DFT results

α-cristobalite SiO₂(101) surface with a single-silanol density of 4.9 nm⁻², reaction O-HfCl3* + H2S → O-HfCl2(SH)* + HCl (co-reactant's ligand exchange; following O-H* + HfCl4 → O-HfCl3* + HCl; the grafted Hf is bonded to one O and one OH of the surface), 1.63 nm² simulation cell / RPBE//r²SCAN+rVV10 (remark: r2SCAN+rVV10 missed its lab check on barriers; a higher saddle may lie on the way; a lower path may exist; the saddle covers only part of the step; the saddle may be that of another motion) / activation energy from the adsorbed state: 1.10 eV / transition state energy with respect to the isolated reactants: 1.07 eV / reverse barrier from the adsorbed products: 0.20 eV / overall kinetic barrier for reaction and desorption (largest cumulative climb between any state and a later one): 1.10 eV